Within r²SCAN+rVV10, a single Pd adatom on monolayer MoSe2 is found to have a distance to the nearest Se atom (at its lowest site) of 2.42 Å, a height above the clean surface's outermost atom (at its lowest site) of 1.34 Å, a Bader charge (at its lowest site) of 0.07 e and a magnitude of its Hirshfeld spin moment (at its lowest site) of 0.00 μB.